Simulation summary

crystal & symmetry & theory & remark & result \\
\hline
Na₂LaBiTe₂S₂ & P2/m & MS2 & doubtful & directional harmonic mean hole mass ⟨1/m_h*⟩⁻¹ 0.500 m_0 \\
Au2Ga2S3Se & C2 & r2SCAN+rVV10 & - & directional harmonic mean hole mass ⟨1/m_h*⟩⁻¹ 0.514 m_0 \\
Cd₄SbAsBr₂ & I4̄ & v2-sregTM & - & directional harmonic mean hole mass ⟨1/m_h*⟩⁻¹ 0.896 m_0 \\
Ba₂ZnO₂ClBr & I4mm & GAM & - & directional harmonic mean hole mass ⟨1/m_h*⟩⁻¹ 0.871 m_0; arithmetic mean of the Voigt and Reuss shear moduli 19.20 GPa; polycrystalline Young's modulus (Hill) 49.24 GPa; elastic stiffness constant C11 81.34 GPa; elastic stiffness constant C12 59.42 GPa \\
Na₂CaHfTe₄ & P2/m & optB88-vdW & doubtful: the gap is so narrow that the bands may be inverted & directional harmonic mean hole mass ⟨1/m_h*⟩⁻¹ 0.271 m_0 \\
HgMg₃STe₃ & Amm2 & vdW-DF2 & - & directional harmonic mean hole mass ⟨1/m_h*⟩⁻¹ 0.199 m_0 \\
LuScCCl₂ & P2/m & LDA & - & directional harmonic mean hole mass ⟨1/m_h*⟩⁻¹ 0.762 m_0 \\
LiTiRuSb & F4̄3m & optPBE-vdW & - & directional harmonic mean hole mass ⟨1/m_h*⟩⁻¹ 0.820 m_0; arithmetic mean of the Voigt and Reuss shear moduli 59.42 GPa; polycrystalline Young's modulus (Hill) 155.4 GPa; elastic stiffness constant C11 187.8 GPa; elastic stiffness constant C12 108.3 GPa \\
TlAlPAs & P4̄m2 & MGGAC & - & directional harmonic mean hole mass ⟨1/m_h*⟩⁻¹ 0.214 m_0 \\
YAlF6 & Fm-3m & r²SCAN & doubtful & directional harmonic mean hole mass ⟨1/m_h*⟩⁻¹ 3.873 m_0 \\
CsSnH & P2₁/m & GGA-PBEsol & - & directional harmonic mean hole mass ⟨1/m_h*⟩⁻¹ 1.230 m_0; arithmetic mean of the Voigt and Reuss shear moduli 5.90 GPa; polycrystalline Young's modulus (Hill) 15.25 GPa; VRH Poisson's ratio 0.292; speed of sound (longitudinal, polycrystalline) 2.150 km/s \\
ZrGeO₄ & Cmmm & rSCAN & - & directional harmonic mean hole mass ⟨1/m_h*⟩⁻¹ 1.725 m_0 \\
LiTiRhSi & F4̄3m & GGA-PBEsol & doubtful & directional harmonic mean hole mass ⟨1/m_h*⟩⁻¹ 1.107 m_0 \\
HfSeH₂ & R3m & r²SCAN & - & directional harmonic mean hole mass ⟨1/m_h*⟩⁻¹ 0.689 m_0; arithmetic mean of the Voigt and Reuss shear moduli 77.26 GPa; polycrystalline Young's modulus (Hill) 189.7 GPa; elastic stiffness constant C11 248.2 GPa; elastic stiffness constant C12 72.46 GPa; elastic stiffness constant C13 40.56 GPa \\
Rb₃AuI₂ & I4/mmm & WC & doubtful & directional harmonic mean hole mass ⟨1/m_h*⟩⁻¹ 2.017 m_0 \\
BaIn2PbO6 & R-3 & mTASK & doubtful & directional harmonic mean hole mass ⟨1/m_h*⟩⁻¹ 2.593 m_0 \\
Al₆AsSb₅ & P3m1 & GGA-PBEsol & - & directional harmonic mean hole mass ⟨1/m_h*⟩⁻¹ 0.187 m_0; arithmetic mean of the Voigt and Reuss shear moduli 30.10 GPa; polycrystalline Young's modulus (Hill) 76.55 GPa; elastic stiffness constant C11 100.8 GPa; elastic stiffness constant C12 35.59 GPa \\
SrSnSeO6 & P312 & HSE & doubtful & directional harmonic mean hole mass ⟨1/m_h*⟩⁻¹ 5.305 m_0 \\
TlZnInI₂Br₄ & C2 & LDA & - & directional harmonic mean hole mass ⟨1/m_h*⟩⁻¹ 0.650 m_0 \\
Mg₂CuGaS₄ & I4̄2m & LDA & - & directional harmonic mean hole mass ⟨1/m_h*⟩⁻¹ 0.718 m_0 \\
K2TiBr4Cl2 & I4/mmm & r2SCAN+rVV10 & doubtful & directional harmonic mean hole mass ⟨1/m_h*⟩⁻¹ 0.994 m_0 \\
NaAgLiRhH6 & P3m1 & OFR2 & - & directional harmonic mean hole mass ⟨1/m_h*⟩⁻¹ 0.804 m_0 \\
K2Na2PbO4 & C2/m & rSCAN & doubtful & directional harmonic mean hole mass ⟨1/m_h*⟩⁻¹ 2.436 m_0 \\
CsRbLi2S2 & P4mm & LDA & - & directional harmonic mean hole mass ⟨1/m_h*⟩⁻¹ 1.030 m_0 \\